{"compound": "FeLiO2", "space_group": "Pnma, no. 62", "method": "r²SCAN+U", "max. AM spin splitting [eV]": 0.24, "avg. altermagnetic splitting ΔE_avg [eV]": 0.030, "energy gain of the most stable altermagnetic configuration over the lowest non-altermagnetic one [meV per magnetic atom]": 15.8}
{"compound": "As2CuLiMn2", "space_group": "P4222, no. 93", "method": "r2SCAN meta-GGA", "max. AM spin splitting [eV]": 0.42, "avg. altermagnetic splitting ΔE_avg [eV]": 0.069, "energy gain of the most stable altermagnetic configuration over the lowest non-altermagnetic one [meV per magnetic atom]": 19.1}
{"compound": "Ag2Co2Se5Sn", "space_group": "C2, no. 5", "method": "r2SCAN meta-GGA", "max. AM spin splitting [eV]": 0.32, "avg. altermagnetic splitting ΔE_avg [eV]": 0.061, "energy gain of the most stable altermagnetic configuration over the lowest non-altermagnetic one [meV per magnetic atom]": 7.9}
{"compound": "calcite-type BFeO3", "method": "r²SCAN+rVV10", "max. AM spin splitting [eV]": 0.39, "avg. altermagnetic splitting ΔE_avg [eV]": 0.067, "energy gain of the most stable altermagnetic configuration over the lowest non-altermagnetic one [meV per magnetic atom]": 76.8}
{"compound": "MgMn3Sb4Sr2", "space_group": "C2, no. 5", "method": "r2SCAN meta-GGA", "max. AM spin splitting [eV]": 0.09, "avg. altermagnetic splitting ΔE_avg [eV]": 0.013, "energy gain of the most stable altermagnetic configuration over the lowest non-altermagnetic one [meV per magnetic atom]": 2.6}
{"compound": "Sr2YOsO6", "space_group": "P21/c", "method": "r2SCAN meta-GGA", "max. AM spin splitting [eV]": 0.05, "avg. altermagnetic splitting ΔE_avg [eV]": 0.010, "energy gain of the most stable altermagnetic configuration over the lowest non-altermagnetic one [meV per magnetic atom]": 0.7}
{"compound": "V2Cl5F", "space_group": "Fdd2", "method": "r2SCAN meta-GGA", "max. AM spin splitting [eV]": 0.09, "avg. altermagnetic splitting ΔE_avg [eV]": 0.021, "energy gain of the most stable altermagnetic configuration over the lowest non-altermagnetic one [meV per magnetic atom]": 4.2}
{"compound": "GeMnP2 chalcopyrite", "method": "r2SCAN meta-GGA", "max. AM spin splitting [eV]": 0.33, "avg. altermagnetic splitting ΔE_avg [eV]": 0.044, "energy gain of the most stable altermagnetic configuration over the lowest non-altermagnetic one [meV per magnetic atom]": 78.1}
{"compound": "Cl3RbTi", "space_group": "R-3c, no. 167", "method": "r²SCAN+U+rVV10", "max. AM spin splitting [eV]": 0.02, "energy gain of the most stable altermagnetic configuration over the lowest non-altermagnetic one [meV per magnetic atom]": 3.6}
{"compound": "AgCrSe2", "space_group": "P63mc, no. 186", "method": "r2SCAN meta-GGA", "max. AM spin splitting [eV]": 0.26, "energy gain of the most stable altermagnetic configuration over the lowest non-altermagnetic one [meV per magnetic atom]": 1.0}
{"compound": "FeI3Tl", "space_group": "Pnma, no. 62", "method": "r²SCAN+U", "max. AM spin splitting [eV]": 0.08, "avg. altermagnetic splitting ΔE_avg [eV]": 0.008, "energy gain of the most stable altermagnetic configuration over the lowest non-altermagnetic one [meV per magnetic atom]": 0.4}
{"compound": "ZnMnCrO4", "space_group": "C2/c", "method": "r2SCAN meta-GGA", "max. AM spin splitting [eV]": 0.24, "avg. altermagnetic splitting ΔE_avg [eV]": 0.047, "energy gain of the most stable altermagnetic configuration over the lowest non-altermagnetic one [meV per magnetic atom]": 11.7}
{"compound": "RbCu2TaO5", "space_group": "P4/mmm", "method": "r²SCAN+rVV10", "max. AM spin splitting [eV]": 0.28, "avg. altermagnetic splitting ΔE_avg [eV]": 0.038, "energy gain of the most stable altermagnetic configuration over the lowest non-altermagnetic one [meV per magnetic atom]": 0.0}
{"compound": "ClFeI", "space_group": "I212121, no. 24", "method": "r²SCAN+U", "max. AM spin splitting [eV]": 0.25, "avg. altermagnetic splitting ΔE_avg [eV]": 0.066, "energy gain of the most stable altermagnetic configuration over the lowest non-altermagnetic one [meV per magnetic atom]": 5.2}
{"compound": "AgF2", "space_group": "Cmce, no. 64", "method": "r²SCAN+rVV10", "max. AM spin splitting [eV]": 0.17, "avg. altermagnetic splitting ΔE_avg [eV]": 0.041, "energy gain of the most stable altermagnetic configuration over the lowest non-altermagnetic one [meV per magnetic atom]": 0.7}
{"compound": "CrF4Tl", "space_group": "C2/c, no. 15", "method": "r²SCAN+U", "max. AM spin splitting [eV]": 0.23, "avg. altermagnetic splitting ΔE_avg [eV]": 0.039, "energy gain of the most stable altermagnetic configuration over the lowest non-altermagnetic one [meV per magnetic atom]": 0.0}